formula; case; theory; remark; result
am-InGaZnO₄; "Zn atom (with a share of the trapped electrons; neighbours O at 2.05, 2.07 and 2.09 Å; nearest metal Ga at 2.49 Å; 3.54 Å from the defect) at an O vacancy (charge 0; the missing O was bonded to 2 Ga and 1 Zn; nearest metals Ga at 2.3 Å, Zn at 2.7 Å, Ga at 3.1 Å, Ga at 3.2 Å and Zn at 3.5 Å)"; LAK on r2SCAN geometries; "such values missed their lab check; a learned potential made the glass; includes a lasting rearrangement of the glass; the sign means little, as η is near 1"; "⁶⁷Zn quadrupolar coupling constant C_Q -21.3 MHz; η (EFG) 0.95"
α-cristobalite SiO₂(101) with NH₂ at an areal density of 4.9 × 10¹⁴ cm⁻²; reaction N-H* + AlMe3 → N-AlMe2* + CH4 (first ligand exchange), 1.63 nm² cell; HSE06-D3(BJ)//r2SCAN+rVV10; "not checked against measurements; the surface is metastable, as it has a lower form"; "energy change on reactant adsorption (adsorbed minus separated) -1.57 eV; ΔE from infinitely separated reactants to infinitely separated products -1.50 eV; final-state energy with the by-product desorbed, referenced to the isolated reactants (best site found) -2.11 eV; energy change on going from infinitely separated reactants to surface-bound products, before any desorb -1.72 eV; energy cost of releasing the product molecule from the surface into the gas phase 0.22 eV"
SiH3 adsorbed on Ru(0001) precovered with 7.9 O per nm²; 1.02 nm² cell; RPBE//rev-vdW-DF2; the same calculation in rev-vdW-DF2 missed its lab check on clean surfaces; "ΔE_f [SiH₄(g)/H₂(g) reference] -1.01 eV; shift in adsorption energy vs. the clean surface (positive if weaker) 0.94 eV"
baddeleyite-type HfO₂; Moᵢ defect, charge -3, spin 1/2, about C1 symmetry, nucleus: O with 4 Hf at 2.11 to 2.25 Å, 3.63 Å from the atom with the most spin; HSE06; this charge is never the stable one; "a_iso(¹⁷O) -9.07 MHz; ¹⁷O dipolar hyperfine coupling T (A∥ = a_iso + 2T) -2.53 MHz; ¹⁷O quadrupolar coupling constant C_Q -0.96 MHz; quadrupole asymmetry parameter 0.33; ∫(ρ↑ − ρ↓) dV over the atom's Voronoi cell 0.042 electrons; net s-electron spin within the atom's projector augmented-wave sphere 0.001 electrons"
otherwise H-covered Si(111); reaction NH3(g) → NH2* + H* (dissociative adsorption) at two neighbouring top atoms (bare Si and bare Si), 1.15 nm² cell; rev-vdW-DF2//r2SCAN+rVV10; not checked against measurements; "energy of adsorption before reaction, with negative values for bound states -1.52 eV; ΔE_rxn from the separated reactants to the product -2.52 eV"